Simulation summary

gaseous Ir(cod), name: (1,5-cyclooctadiene)iridium
functional: G0W0@ωB97X-D3(BJ)//ωB97X-D3(BJ)
remark: not checked against measurements
ionisation energy of occupied level 13, counted from the highest, degenerate levels grouped: 12.3 eV
ionisation energy of occupied level 14, counted from the highest, degenerate levels grouped: 12.3 eV
ionisation energy of occupied level 15, counted from the highest, degenerate levels grouped: 12.7 eV
ionisation energy of occupied level 16, counted from the highest, degenerate levels grouped: 13.9 eV
ionisation energy of occupied level 17, counted from the highest, degenerate levels grouped: 14.4 eV
ionisation energy of occupied level 18, counted from the highest, degenerate levels grouped: 15.3 eV

second transition state in the aqueous cleavage of the Ti-N bond of Ti(OH)3-NHTi(OH)3 (a cluster model of the oxidised surface of a nitride of Ti) by HF2⁻, 3 further explicit waters, etchant at 1 mol/L, a path on which the metal first binds the new group; at this point: Ti-F forms
functional: B3LYP-D4/C-PCM
unsigned wavenumber of the imaginary mode: 85 cm^-1
angle of the bond being formed to the leaving-group bond: 73 deg

bimolecular gas-phase insertion step SiHCl + SiH₂I₂ → SiH₂ISiHClI
functional: PBE0-D3(BJ)//ωB97X-D3(BJ)
Δ_rH(298 K): -212.9 kJ mol⁻¹

Ti (titanium) [P6₃/mmc, #194], scandium diffusion via vacancies, on the Ti sublattice, in a pair with one Ti vacancy
functional: RPBE on r2SCAN geometries
remark: the same calculation in r2SCAN missed its lab check on differences between solutes; a structure wasn't relaxed in its final electronic state
Q with thermal equilibrium vacancies: 2.55 eV
diffusion activation energy at constant vacancy concentration: 0.46 eV

diffusion of the pair of substitutional S and a vacancy on Al sites along the coincidence interface of Al3Sc(111) with Ru(0001), matched at 3:13 surface cells, rotated by 16.1°, Ru strained by 2.7% and 2.7%
functional: RPBE
remark: the same calculation in r2SCAN missed its lab check; an idealized interface
energy of the defect at the boundary minus that of the same defect in bulk Al₃Sc: -0.96 eV

polar orthorhombic Hf₀.₅Zr₀.₅O₂ (space group Pca2_1) with 6.25% of the cations replaced by Mg and 6.25% by W, zero external stress, one Hf₁₄Zr₁₄Mg₂W₂O₆₄ SQS supercell, one domain, index 1 for the long axis and 3 for the polar axis, pointing along P relative to fluorite
functional: r²SCAN
remark: not checked against measurements
d33 piezoelectric coefficient: -2.1 pm/V
d31 piezoelectric coefficient: -7.4 pm/V
d32 piezoelectric coefficient: -1.7 pm/V
d15 piezoelectric coefficient: -5.7 pm/V
d24 piezoelectric coefficient: 7.7 pm/V
effective thin-film piezoelectric constant d33,f, clamped in plane, along c: -4.25 pm/V

extra W atom in ordinary-density amorphous SiO₂ built by bond switching, in the 0 charge state, mean over the most stable site of each cell
functional: DD-PBE0 on r2SCAN geometries
remark: not checked against measurements; the glass is a bond-switching model; this method may prefer other sites
dissolution energy with respect to a free W atom: -0.82 eV

O interstitial near the amorphous HfO₂/amorphous In₃GaZn₂O₈ interface, site 1.0 Å deep on the a-HfO₂ side of interface 1, coordination 2 Hf + 1 O + 1 Zn for q = +2, 1 Hf + 1 In + 1 Zn for q = -2
functional: TASK
remark: one site in one model; the glass itself may hold the carrier; the same calculation in HSE06 missed its lab check
(+1/0) charge transition level above the a-In₃GaZn₂O₈ VBM: 0.22 eV
(0/-2) charge transition level above the a-In₃GaZn₂O₈ VBM: 0.49 eV

rhombohedral yttrium oxyfluoride [R3̄m, #166], rhenium-for-yttrium substitution (Re_Y)
functional: r2SCAN with HSE06 band edges
remark: the carriers may be the host's own; a charge may not be stable; a further charge may be stable
q_max (stable charge states): 4 e

TMGa on the bare TaC(100) surface, molecularly adsorbed at 0.78 per nm²
functional: r2SCAN+rVV10
Bader net charge on the adsorbed molecule or its fragments: -0.15 e
change in work function on adsorption (ΔΦ): -0.11 eV

clean bixbyite-type In₂O₃(111), etch step CF3I(g) → CF3 (on 1 O) + I (on 3 In) (CF3I breaking its C-I bond), A_cell = 1.78 nm²
functional: r2SCAN+rVV10
remark: charges from the smooth valence density
sum of the Bader charges of the atoms from the gas phase at the TS: -0.06 e
total Bader charge Q of the gas-derived atoms in the adsorbed-product structure: 0.03 e

CaMgSi₂O₆ glass, one He atom
functional: rev-vdW-DF2 on r2SCAN+rVV10 geometries
remark: not checked against measurements; a learned potential made the glass; in some cells what the saddle joins is unconfirmed, or the barrier is only a lower bound for its path
median permeation activation energy E_P (5 cells, maximum along the most favorable pathway through the glass, measured from the free gas): 0.88 eV
activation energy for diffusion, from the most stable site to the top of the easiest path through the glass (median of 5 cells): 0.85 eV

bare GaP(110), etch step *GaF2 + F2(g) → *GaF2-F + F (on 1 P), where F is shared with Ga (F2 splitting its F-F bond; once the site has reacted with 2 F2), 1.25 nm² cell
functional: r2SCAN+rVV10
remark: a surface atom is also pulled from its site
new Ga-F bond length in the product: 1.96 angstrom

aqueous conversion of [Hf(C6H4O2)2(H2O)3] (pentagonal bipyramidal, singlet, ligand bound by 4 phenolic O) to [Hf(C6H4O2)2(H2O)4] (square antiprismatic, singlet, ligand bound by 4 phenolic O), balanced by liquid water; ligand, in any protonation state: catecholate
functional: ωB97M-V/SMD//B3LYP-D4 with 12 explicit outer waters and a learned potential's vibrations
remark: not checked against measurements; unsure by about 10 kJ/mol
standard Gibbs free energy change at 25 °C: 17.0 kJ mol⁻¹

In-Ga-O in the amorphous phase (In:Ga at. ratio 3:1), O atom (bonded to 2 In and 1 Ga; 2.65 Å from the defect) at interstitial H (charge +1; as a hydroxyl; nearest metals Ga at 2.2 Å, In at 2.6 Å, In at 3.0 Å, Ga at 3.1 Å and In at 3.2 Å)
functional: LAK on r2SCAN geometries
remark: such values missed their lab check; a learned potential made the glass
¹⁷O quadrupole coupling C_Q (eQV_zz/h): 4.05 MHz

bixbyite yttrium oxide, calcium–fluorine complex (Ca_Y–F_O), charge -1, spin 1/2, on the Y site with 6 O at a mean 2.28 Å, about C1 symmetry, nucleus: Y with 6 O at 2.27 to 2.34 Å, 3.83 Å from the atom with the most spin
functional: DD-PBE0 on HSE06 geometries
atomic spin population (Voronoi partitioning): 0.114 electrons

Nb₄N₃ (niobium nitride) [I4/mmm, #139], zinc in an interstitial position (Znᵢ)
functional: PBEsol on r2SCAN geometries
remark: not checked against measurements
solution energy of Zn relative to bulk Zn: 3.45 eV

2H-aluminum nitride, yttrium–vacancy complex (Y_Al–V_N), charge +2, spin 1/2, about Cs symmetry, nucleus: Al with 4 N at 1.88 to 1.94 Å, 2.95 Å from the atom with the most spin, mean of 2 alike
functional: HSE
²⁷Al quadrupolar coupling constant: 3.94 MHz
quadrupolar asymmetry parameter η_Q: 0.73
atomic spin population (Voronoi partitioning): 0.004 electrons
s-projected spin magnetization within the atom's PAW sphere: 0.001 electrons
p-orbital spin population in the atom's PAW sphere: 0.001 electrons

H-passivated Si(100)-2×1 surface made up of H–Si–Si–H dimers, band of the antisymmetric deformation of CH3 bonded to C (mixed with the C-O stretch of O bonded to C and Ir; 9 modes per cell) at the reacting site after the step Si-H* + Ir(acac)3 → Si-Ir(acac)2* + Hacac, 1.2 nm² per periodic cell
functional: r2SCAN+rVV10
remark: the product may have lower forms
assigned motion's contribution to the vibrational band: 77 %

the reaction Ru(cymene)(tmm)* → Ru(cyclo[C(CH(CH3)2)CHCHC(CH2)CHCH])(tmm)* + H* on Ru(0001) precovered with 3.8 NH per nm², 1.59 nm² cell, cymene: p-cymene, tmm: trimethylenemethane
functional: rev-vdW-DF2
remark: this method missed its lab check on clean surfaces' barriers
activation energy from the adsorbed reactant: 0.26 eV
change in transition-state energy from the clean surface, with both energies relative to the gas: 0.75 eV

HfF4(-111), reaction Hf(C2H5)2* + 2 F* → Hf vacancy + HfF2(C2H5)2(g) at a top Hf atom (originally bonded to 6 F), 1.78 nm² cell
functional: RPBE//r2SCAN+rVV10
remark: not checked against measurements
E_des(etch product): 0.59 eV

SiO2, recoiling O atom, α-quartz structure, bonded to 2 Si, 180-atom cell at 0 K, kicked about 3° off the line of one of its bonds, towards that neighbour, 3° from pointing at a bonded neighbour, 71° from the c axis, on a line that passes 0.1 Å from the Si atom 1.6 Å ahead, one trajectory after a recoil of 51.4 eV
functional: r2SCAN molecular dynamics
remark: the pseudopotentials are a few % off in the closest collision
time to peak potential energy: 58.2 fs
PKA displacement at the potential energy maximum: 2.41 angstrom
minimum O–O pair separation r_min attained in the simulation box: 1.38 angstrom
d_min(O–Si) reached in the cell: 0.95 angstrom
minimum Si–Si pair separation r_min attained in the simulation box: 1.86 angstrom

a-In–Ga–Zn–O with cation ratio In:Ga:Zn = 5:1:6, O atom (bonded to 4 Zn; 2.86 Å from the defect) at interstitial H (charge -1; as H on metal; nearest metals Zn at 1.6 Å, In at 2.6 Å, Zn at 2.7 Å, Ga at 3.1 Å and Zn at 3.1 Å)
functional: HSE06 on r2SCAN geometries
remark: such values missed their lab check; a learned potential made the glass; usually not the lowest form at this charge; includes a lasting rearrangement of the glass
¹⁷O quadrupole coupling C_Q (eQV_zz/h): 3.15 MHz

aqueous conversion of [RuO2(C3H3O4)(OH)(H2O)] (trigonal bipyramidal, triplet, ligand bound by 1 carboxyl O, protonated at carboxyl O) to [RuO2(C3H4O4)(OH)2] (trigonal bipyramidal, singlet, ligand bound by 1 carboxyl O, protonated at carboxyl O ×2), balanced by liquid water; ligand, in any protonation state: malonate
functional: r2SCAN-D4/SMD//B3LYP-D4 with no outer waters
remark: not checked against measurements
standard Gibbs free energy change at 25 °C: 19.1 kJ mol⁻¹

alpha-quartz GeO2 [P3121], N on O's site next to Y on Ge's site, in its lowest form at each charge
functional: DD-r2SCAN
remark: the pair may not be bound; its two charges lie on unlike sites or axes; not checked against measurements
transition level ε(0/1−) measured from the VBM: 4.98 eV
shift per unit pressure of the (0/-1) defect level measured from the valence band edge, E_T − E_V: 13 meV/GPa
d(E_C − E_T)/dp, 0/-1 level: 34 meV/GPa

gaseous Si2H5, name: disilanyl radical
functional: binary-encounter-Bethe (BEB) theory on G0W0 levels//ωB97X-D3(BJ)
remark: this method missed its lab check
maximum total electron ionization cross section σ_max: 9.47 Å²

gas-phase SiHCl₃ activation by Rh(CH₂CHCH₂)(CO) through oxidative addition to yield RhH(CH₂CHCH₂)(SiCl₃)(CO)
functional: ωB97X-D3(BJ)
remark: the bond is only partly broken in the product
change in entropy from reactants to products at 298 K and 1 bar: -178.7 J/(mol K)
vibrational zero-point term in Δ_rH: 3.4 kJ mol⁻¹

cubic cadmium sulfide [F4̄3m, #216], lithium in an interstitial position (Liᵢ)
functional: HSE
remark: a lower state may be missing; this method missed its lab check
q_max (stable charge states): 1 e
lowest thermodynamically stable charge state: 0.00 e

the reaction H2O2* → OOH* + H* on Rh(111) precovered with 6.0 Cl per nm², 1.01 nm² cell
functional: RPBE//rev-vdW-DF2
remark: not checked against measurements; an adsorbed state may be short-lived
reaction energy with each species adsorbed separately: 0.51 eV

t-HfO₂ (101) slab in vacuum (P42/nmc, 5 cation layers), planes indexed using lattice constants 3.6, 3.6, 5.2 Å, after adsorption of 4 H₂O on each face of the 45 Å² cell
functional: LDA on r2SCAN+rVV10 geometries
remark: the same calculation in r2SCAN+rVV10 missed its lab check; the bare film is only metastable; it may have no barrier to the lower form; only metastable
E_ads per H₂O on the clean slab (negative if exothermic): -1.571 eV

gaseous PEt2, name: diethylphosphorus
functional: binary-encounter-Bethe (BEB) theory on G0W0 levels//ωB97X-D3(BJ)
remark: this method missed its lab check
maximum total electron ionization cross section σ_max: 16.3 Å²

clean Al(111), ordered monolayer of the alcohol C4H10O (R-OH → RO* + ½ H2, R = butyl), surface density 4.15 molecules per nm², 2 in each cell
functional: r2SCAN+rVV10 on rev-vdW-DF2 geometries
remark: not checked against measurements
substrate workfunction (WF) before SAM deposition: 4.15 eV